DFT results

With r²SCAN+D3(BJ), we obtain for La2Bi2O4IBr3 (space group I4mm) an average electron effective mass of 0.29 m0.
Calculations on ordered Cs$_{2}$Cd$_{0.5}$Hg$_{0.5}$Te$_{2}$ (space group I222) with DFT (PBEsol) yield an average electron effective mass of 0.27 m0.
With hybrid DFT (HSE06), we obtain for ordered Al$_{0.75}$Ga$_{0.25}$O (space group C2) (remark: doubtful) an average electron effective mass of 0.86 m0.
With DFT (PBEsol), we obtain for Ag2 Li1 S3 Se1 V1 (space group Cm) (remark: doubtful) an average electron effective mass of 2.42 m0.